{"compound": "InGaNAs", "space_group": "#26", "system": "(110) surface, 13.2 Å film", "method": "PET-OMAD-S (machine-learned potential)", "γ_surf [J m⁻²]": 0.65}
{"compound": "BaLaNO", "space_group": "#160", "system": "(11-20) surface, 11.3 Å film", "method": "r2SCAN+rVV10", "γ_surf [J m⁻²]": 1.04}
{"compound": "RhZnSn", "space_group": "#216", "system": "(110) surface, 8.6 Å film", "method": "HSE06 hybrid DFT", "remark": "doubtful: it includes the strain energy of another functional's geometry", "γ_surf [J m⁻²]": 1.07}
{"compound": "CoAuCu4Sn6", "space_group": "#12", "system": "(100) surface, 12.5 Å film", "method": "HSE06 hybrid DFT", "remark": "doubtful: it includes the strain energy of another functional's geometry", "γ_surf [J m⁻²]": 0.99}
{"compound": "CaHf2Ir2", "space_group": "#139", "system": "(100) surface, 4.4 Å film", "method": "optB86b-vdW", "remark": "doubtful: it includes the strain energy of another functional's geometry", "γ_surf [J m⁻²]": 1.68}
{"compound": "Zr2IrP", "space_group": "#11", "system": "(010) surface, 3.8 Å film", "method": "DFT (PBEsol)", "γ_surf [J m⁻²]": 2.04}
{"compound": "SrMgZnGe2", "space_group": "#119", "system": "(100) surface, 4.4 Å film", "method": "DFT (PBEsol)", "γ_surf [J m⁻²]": 0.84}
{"compound": "RbLiZnO2", "space_group": "#12", "system": "(110) surface, 12.7 Å film", "method": "HSE06 hybrid DFT", "γ_surf [J m⁻²]": 0.79}
{"compound": "La4In3", "space_group": "#148", "system": "(11-20) surface, 14.6 Å film", "method": "r2SCAN meta-GGA", "γ_surf [J m⁻²]": 0.77}
{"compound": "rock-salt AgCl", "space_group": "#225", "system": "(001) surface, 10.9 Å film", "method": "MACE-MPA-0 (machine-learned potential)", "γ_surf [J m⁻²]": 0.14}
{"compound": "Al2SiTe", "space_group": "I-42d", "system": "(110) surface, 10.5 Å film", "method": "mBEEF", "remark": "doubtful: it includes the strain energy of another functional's geometry", "γ_surf [J m⁻²]": 0.74}
{"compound": "Ni6Zn2C", "space_group": "#225", "system": "(111) surface, 12.5 Å film", "method": "DFT (PBEsol)", "γ_surf [J m⁻²]": 2.22}
{"compound": "TiRuO3", "space_group": "#11", "system": "(001) surface, 13.4 Å film", "method": "DFT (PBEsol)", "γ_surf [J m⁻²]": 0.80}
{"compound": "Cd6SSe5", "space_group": "#157", "system": "(10-10) surface, 6.4 Å film", "method": "DFT (PBEsol)", "γ_surf [J m⁻²]": 0.34}
{"compound": "Rb4BeP2", "space_group": "#166", "system": "(11-20) surface, 8.6 Å film", "method": "r2SCAN meta-GGA", "γ_surf [J m⁻²]": 0.33}
{"compound": "CrFe3Ir4", "space_group": "#139", "system": "(100) surface, 3.7 Å film", "method": "DFT-LDA", "remark": "doubtful: it includes the strain energy of another functional's geometry", "γ_surf [J m⁻²]": 3.64}
{"compound": "NbRuCo", "space_group": "#194", "system": "(11-20) surface, 8.4 Å film", "method": "HISS", "remark": "doubtful: it includes the strain energy of another functional's geometry", "γ_surf [J m⁻²]": 3.02}
{"compound": "InAl4N2P3", "space_group": "R3m", "system": "(11-20) surface, 7.3 Å film", "method": "SG4", "remark": "doubtful: it includes the strain energy of another functional's geometry", "γ_surf [J m⁻²]": 0.71}
{"compound": "WVO4", "space_group": "#31", "system": "(100) surface, 7.0 Å film", "method": "r2SCAN meta-GGA", "γ_surf [J m⁻²]": 1.57}
{"compound": "Pd6Sn2Si", "space_group": "#189", "system": "(10-10) surface, 12.0 Å film", "method": "r2SCAN meta-GGA", "γ_surf [J m⁻²]": 1.30}
{"compound": "TiW3N4", "space_group": "Imm2", "system": "(100) surface, 5.7 Å film", "method": "DFT (PBEsol)", "γ_surf [J m⁻²]": 2.70}
{"compound": "V8Mo3", "space_group": "#12", "system": "(100) surface, 10.7 Å film", "method": "HSE06 hybrid DFT", "remark": "doubtful: it includes the strain energy of another functional's geometry", "γ_surf [J m⁻²]": 2.99}
{"compound": "Mg3PtAu2", "space_group": "P4/mmm", "system": "(110) surface, 6.7 Å film", "method": "HSE06 hybrid DFT", "remark": "doubtful: it includes the strain energy of another functional's geometry", "γ_surf [J m⁻²]": 0.99}
{"compound": "Co2Pd", "space_group": "#189", "system": "(10-10) surface, 15.5 Å film", "method": "optPBE-vdW", "remark": "doubtful: it includes the strain energy of another functional's geometry", "γ_surf [J m⁻²]": 1.94}
{"compound": "IrSn2", "space_group": "#225", "system": "(311) surface, 5.7 Å film", "method": "DFT (PBEsol)", "γ_surf [J m⁻²]": 1.27}
{"compound": "Rh3Cu", "space_group": "P-6m2", "system": "(11-20) surface, 4.0 Å film", "method": "r2SCAN meta-GGA", "γ_surf [J m⁻²]": 2.32}
{"compound": "BaBi5", "space_group": "#71", "system": "(100) surface, 10.1 Å film", "method": "WC", "remark": "doubtful: it includes the strain energy of another functional's geometry", "γ_surf [J m⁻²]": 0.42}
{"compound": "Cu2Sb3", "space_group": "#167", "system": "(10-11) surface, 14.0 Å film", "method": "HSE06 hybrid DFT", "remark": "doubtful: it includes the strain energy of another functional's geometry", "γ_surf [J m⁻²]": 0.48}
{"compound": "SrAs", "space_group": "#187", "system": "(11-20) surface, 12.0 Å film", "method": "PET-OMat-S (machine-learned potential)", "γ_surf [J m⁻²]": 0.62}
{"compound": "MnP-type IrSi", "system": "(010) surface, 8.1 Å film", "method": "r2SCAN meta-GGA", "γ_surf [J m⁻²]": 2.06}
{"compound": "Sc2In3N5", "space_group": "R3m", "system": "(11-20) surface, 5.2 Å film", "method": "r2SCAN meta-GGA", "γ_surf [J m⁻²]": 1.64}
{"compound": "KCd2F5", "space_group": "#71", "system": "(100) surface, 3.5 Å film", "method": "HSE06 hybrid DFT", "γ_surf [J m⁻²]": 0.26}